1. clean SrO-terminated tetragonal SrTiO<sub>3</sub>(001) surface after substitution of 2.5 O nm⁻² by 2 Cl each, cell area 1.21 nm²: HSE06//r2SCAN+rVV10 (remark: a rebuilt layer, which a real surface needn't reach) ΔV<sub>vac</sub> relative to the unmodified surface, referenced to the bulk-like potential in the slab interior 3.00 eV
2. initially bare Si(111), with adatoms and rest atoms (2×2), after adsorbing 11.7 Cl per nm², 1.53 nm² cell: HSE06//r2SCAN+rVV10 (remark: a rebuilt layer, which a real surface needn't reach; r2SCAN+rVV10 missed its lab check on level shifts) ΔV<sub>vac</sub> relative to the unmodified surface, referenced to the bulk-like potential in the slab interior 1.23 eV
3. (10-10) surface of GaN, capped with one OH per top-layer Ga and one H per top-layer N, after uptake of 2.0 HCl per nm², cell area 0.99 nm²: r2SCAN+rVV10 ΔV<sub>vac</sub> relative to the unmodified surface, referenced to the bulk-like potential in the slab interior 0.40 eV
4. rearranged OH-terminated amorphous Al<sub>2</sub>O<sub>3</sub> after adsorption of 0.9 HCl/nm², cell area 1.11 nm²: HSE06//r2SCAN+rVV10 (remark: a rebuilt layer, which a real surface needn't reach; one patch of a glass that a learned potential made) ΔV<sub>vac</sub> relative to the unmodified surface, referenced to the bulk-like potential in the slab interior 0.18 eV
5. AlN(0001) with a 3/4 ratio of F to top-layer Al, after replacement of 3.0 N per nm² with 3 F per N, cell area 1.00 nm²: RPBE//r2SCAN+rVV10 (remark: a rebuilt layer, which a real surface needn't reach; the polar slab has an unscreened field) ΔV<sub>vac</sub> relative to the unmodified surface, referenced to the bulk-like potential in the slab interior 0.41 eV
6. fluorinated anatase TiO<sub>2</sub>(001) slab with 4.7 terminal F nm⁻², in which 1.6 O nm⁻² have been exchanged, each for 2 F, cell area 1.28 nm²: HSE06//r2SCAN+rVV10 (remark: a rebuilt layer, which a real surface needn't reach) ΔV<sub>vac</sub> relative to the unmodified surface, referenced to the bulk-like potential in the slab interior 0.05 eV